the loss of one Cl atom from adsorbed MoOCl to the Mo(321) surface, leaving MoO* and Cl* was studied in optB88-vdW//rev-vdW-DF2 (remark: the same calculation in rev-vdW-DF2 missed its lab check), where its activation barrier relative to the adsorbed reactant equals 0.13 eV. CCHCHCHC(C)CHC(a) → CCHC(C)CHCHCC(a) + H(a) on the Ru(0001) surface with a preadsorbed oxygen density of 3.9 atoms/nm² (supercell area of 1.02 nm²) was studied in rev-vdW-DF2 (remark: this method missed its lab check on clean surfaces' barriers), where its activation barrier relative to the adsorbed reactant equals 1.68 eV and its coverage-induced shift of the transition-state energy from its clean-surface value, both relative to the gas phase equals 1.20 eV.